Calculated properties

When orthorhombic TaW5Mo (Fmm2) (-4.5% biaxial strain in the (001) plane) is calculated with r2SCAN, the density of states within about 0.2 eV of the Fermi level is 0.404 states/eV per atom, the energy relative to the unstrained cell is 118.7 meV/atom and the mean in-plane stress, positive in tension is -28.54 GPa. When orthorhombic InTaO4 (indium tantalate) (Cmcm) (-2.4% biaxial strain in the (001) plane) is calculated with optB88-vdW, the hole mass (harmonic mean over directions) is 1.528 m_e, the energy relative to the unstrained cell is 7.615 meV/atom and the mean in-plane stress, positive in tension is -3.377 GPa. We ran MACE-MPA-0 (machine-learned potential) on rhombohedral Ti2Ni3Cu3 (R32) and found that its volume is 13 Å³ per atom. When rhombohedral Cs3K2AuBi2 (R-3m) is calculated with r2SCAN, the mean electron mass is 0.18 electron masses. We ran PET-MAD-S 1.6 (machine-learned potential) on Hg3SnS4 (Pm-3m) and found that its longitudinal speed of sound in a polycrystal is 3.419 km/s, its transverse speed of sound in a polycrystal is 1.550 km/s and its elastic Debye temperature is 186.5 K. When rhombohedral HfZrSnS6 (R-3) is calculated with rev-vdW-DF2, the volume is 23 Å³ per atom. When tetragonal La4Ni3O8 (La438) (I4/mmm) is calculated with r2SCAN (remark: doubtful: two programs disagree under PBEsol), the density of states within about 0.4 eV of the Fermi level is 0.217 states/eV per atom. We ran LDA on tetragonal Ga4AlP5 (I-4m2) (at 4.5 GPa) and found that its calculated band gap is 1.4 eV. When CdZn2O3 (P3m1) is calculated with PBEsol, the elastic constant C44 is 15.14 GPa, the Poisson's ratio (Hill average) is 0.405, the longitudinal speed of sound in a polycrystal is 5.102 km/s, the transverse speed of sound in a polycrystal is 2.040 km/s and the elastic Debye temperature is 291.3 K. We ran rVV10 on monoclinic Ni4Au3In3 (P2/m) and found that its density of states within about 0.2 eV of the Fermi level is 0.543 states/eV per atom. We ran GFN1-xTB (tight binding) on Al5InNP3As2 (Pm) and found that its bulk modulus is 67 GPa. We ran PBEsol on tetragonal Ru2NiAl3 (P4/mmm) and found that its density of states within about 0.2 eV of the Fermi level is 0.588 states/eV per atom. We ran r2SCAN on orthorhombic TaW3Cu2 (Cmmm) (-3% uniaxial strain along [010]) and found that its lattice constant a is 3.314 Å, its lattice constant b is 4.145 Å, its lattice constant c is 12.89 Å, its density is 16.12 g/cm³, its mean distance to the nearest neighbour is 2.642 Å and its shortest distance from Cu to its first shell of neighbours is 2.636 Å. When alpha-oxygen (C2/m) (+2% uniaxial strain along [010]) is calculated with r²SCAN+D3(BJ) (remark: doubtful: a reported test of magnetic order or of stability may not show what is said of it), the net moment is 1.0 μB per atom. When triclinic C5H3BrN2O2 (P1) (at 4 GPa) is calculated with rVV10, the volume is 10 Å³ per atom. We ran PBEsol on Y3Ru2Sn (P4/mmm) (remark: without LO-TO splitting) and found that its top optical phonon is 222 cm⁻¹.